First-principles data

formula & symmetry & system & method & remark & work function [eV] \\
\hline
(112̄0) PtPdNi₂ surface & R3m, #160 & thickness t = 6.7 Å & DFT (PBEsol) & - & 4.82 \\
BaSrCu2Si2 & - & (11-20) film, about 8 Å thick, with Cs for the outermost Ba & AM05 & - & 2.49 \\
(112̄0) PtNi₂Cu₃ surface & P3m1, #156 & thickness t = 7.8 Å & HISS & doubtful & 4.30 \\
(110) HfPtNiIn surface & F4̄3m, #216 & thickness t = 9.0 Å & HISS+SOC & - & 4.28 \\
(101) Y₄ScS₄ surface & I4/m, #87 & thickness t = 9.1 Å & HISS & - & 2.81 \\
(110) Pd₂B surface & Pnnm, #58 & thickness t = 3.5 Å & MGGAC & - & 4.51 \\
(112̄0) CrWCN surface & P3m1, #156 & thickness t = 8.4 Å & optB86b-vdW & - & 4.85 \\
(101) Hf₅Te₄ surface & I4/m, #87 & thickness t = 7.0 Å & SOGGA & - & 3.81 \\
(112̄0) NiCu₃Al₃ surface & R3m, #160 & thickness t = 5.4 Å & hybrid DFT (HSE06) & - & 4.02 \\
(112̄0) W₂MoN₃ surface & P6̄m2, #187 & thickness t = 7.1 Å & DFT (PBEsol) & - & 4.57 \\
Y3Pt2Ni & - & (110) film, about 12 Å thick ({110} on the underlying cubic axes), with Co for the outermost Pt & DFT (r2SCAN) & - & 3.31 \\
(100) MnNi₄Ge surface & C2/m, #12 & thickness t = 3.7 Å & hybrid DFT (HSE06) & doubtful & 3.77 \\
Ir2Pd3 & R-3m & (10-11) surface, 9.4 Å film & MGGAC & - & 5.00 \\
OsO₂Cl₂ & - & sheet & DFT (PBEsol) & - & 6.92 \\
(101) Ir₈Pt surface & I4/mmm, #139 & thickness t = 6.9 Å & DFT (r2SCAN) & - & 5.24 \\
CsK2Au2 & - & (100) film, about 10 Å thick (on the ordered crystal's own axes), with Na for the outermost K & N12 & - & 2.21 \\
ordered SnS₁.₅Te₀.₅ & - & neutral V_Te in a sheet, 36-atom host supercell & TM & doubtful & 4.90 \\
PtCu₄ & - & (001) film, ~7 Å thick, outermost Cu replaced by Fe & HSEsol & - & 4.72 \\
(101̄0) MgAg₃Zn₃ surface & P6₃/m, #176 & thickness t = 13.0 Å & DFT (LDA) & - & 4.29 \\
Ag8Cu & P-1 & (001) surface, 12.2 Å film & DFT (r2SCAN) & - & 4.11 \\
(010) Y₆RuRh₅ surface & Cmmm, #65 & thickness t = 21.5 Å & DFT (PBEsol) & - & 3.66 \\
ordered Ge₀.₄Si₀.₆C & Imm2, #44 & sheet, layer count 2 & r2SCAN+rVV10 & doubtful & 4.67 \\
(101) Au₂Sn surface & I4/mmm, #139 & thickness t = 13.6 Å & hybrid DFT (HSE06) & - & 4.36 \\
(100) Pd₃Bi surface & Pmma, #51 & thickness t = 11.7 Å & hybrid DFT (HSE06) & - & 4.51 \\